DFT results

Task: estimate the r²SCAN+D3(BJ)-ATM result for Sc4Zr5 (space group I4/mmm, tetragonal).
Answer: density of states within about 0.2 eV of the Fermi level 1.283 states/eV per atom

Q: What does r2SCAN meta-GGA give for the Cu2InSn(100) surface (space group Pmmn, orthorhombic) (8.1 Å film) (remark: doubtful)?
A: The density of states within about 0.2 eV of the Fermi level is 0.436 states/eV per atom.

Task: estimate the DFT (PBEsol) result for Ta4CoSi (space group I422, tetragonal).
Answer: density of states within about 0.2 eV of the Fermi level 0.890 states/eV per atom, shear modulus (Hill average) 104.9 GPa, Young's modulus (Hill average) 273.7 GPa, elastic constant C11 356.3 GPa, elastic constant C12 192.1 GPa and elastic constant C13 158.8 GPa

Task: estimate the DFT-LDA result for the (100) surface of InAlAsSb (space group Pmmn) (17.5 Å film) (remark: doubtful).
Answer: density of states within about 0.2 eV of the Fermi level 0.358 states/eV per atom

Task: estimate the HSE06 hybrid DFT result for the (001) surface of Pt4NiCu4 (space group I4/mmm) (3.7 Å film).
Answer: density of states within about 0.2 eV of the Fermi level 0.438 states/eV per atom, spin polarisation near the Fermi level -3.93 % and largest spin moment on one atom 0.989 μB

Q: What does vdW-DF2 give for the (100) surface of Zr3Al2 (space group P42/mnm) (11.4 Å film)?
A: The density of states within about 0.2 eV of the Fermi level is 1.238 states/eV per atom.

Task: estimate the r2SCAN meta-GGA result for the (100) surface of Fe4Ni5 (space group I4/mmm) (11.3 Å film).
Answer: density of states within about 0.2 eV of the Fermi level 0.840 states/eV per atom, spin polarisation near the Fermi level -65.72 % and largest spin moment on one atom 3.219 μB

Task: estimate the HISS result for a (100) film of BaMgGa3 (about 14 Å thick, with Al for the outermost Ga).
Answer: density of states within about 0.2 eV of the Fermi level 0.381 states/eV per atom